| compound | symmetry | system | method | remark | result |
|---|---|---|---|---|---|
| aqueous conversion of [La(C2O4)2(H2O)4]⁻ (dodecahedral, singlet, ligand bound by 4 carboxyl O) to [La(C2O4)2(H2O)3]⁻ (pentagonal bipyramidal, singlet, ligand bound by 4 carboxyl O) | - | balanced by liquid water; ligand, in any protonation state: oxalate | LC-ωPBE-D3(BJ)/SMD//B3LYP-D4 with no outer waters | not checked against measurements | change in standard Gibbs free energy at 25 °C -0.7 kJ mol⁻¹ |
| alpha-Ga2O3 | - | S incorporated on the O sublattice (S_O), charge-neutral | DFT-PBEsol | - | on-site IFC of S (softest axis) 10.2 eV/Å²; on-site force constant of S along the intermediate principal axis 20.8 eV/Å²; largest eigenvalue of the on-site force-constant matrix of S 27.7 eV/Å² |
| diamond cubic Si | Fd-3m | I on Si's site, charge +2, 1 unpaired electron, no free-carrier scattering | HSE06 (partly with r2SCAN force constants) + T-matrix and Boltzmann transport | the same calculation in r2SCAN missed its lab check on dopants that give free carriers; leaves out scattering by the defect's spin or reorientation; from a small supercell, whose images affect the defect strongly | lattice heat conductivity for 1 × 10¹⁷ defects per cubic centimetre at room temperature 172 W m⁻¹ K⁻¹; k_L (300 K, defect conc. 1e18 cm⁻³) 161 W m⁻¹ K⁻¹; lattice heat conductivity for 1 × 10¹⁹ defects per cubic centimeter at room temperature 121 W m⁻¹ K⁻¹; phonon thermal conductivity at room temperature and a defect density of 1 × 10²⁰ cm⁻³ 57.6 W m⁻¹ K⁻¹ |
| C | Fd-3m | C interstitial (C_i), charge -2, Cs symmetry, further mode above the host's phonon bands: the 2nd highest of 2, largest on a C with 4 C as neighbours | DFT-r2SCAN | the structure may be metastable in r2SCAN | harmonic frequency 1405 1/cm |